Calculated properties

crystal	space group	system	functional	remark	computed band-gap energy [eV]
K2TiCl2I4	C2/m, monoclinic	-	HSE06	-	1.81
Nb7Au intermetallic	P4/mmm, tetragonal	4 GPa	optB88-vdW	-	0.00
tin carbide (Sn7C)	P-43m, cubic	strained +4.5% in shear between [001] and [110]	TM	doubtful: the cell isn't fully relaxed	0.00
barium strontium aluminum oxide (BaSrAl4O8)	P1, triclinic	-	HSE06	-	5.87
Zn3STe2	Imm2, orthorhombic	-	LDA	-	1.06
HgCdSSe	P63mc	on the lattice of HgZnSSe	HSE06	-	0.92
In6Bi2SbTe2Se	Cm, monoclinic	-	HSE06	-	0.00
Al2PSb	Pmc21	at 2 GPa	DD-RSH-CAM	-	1.38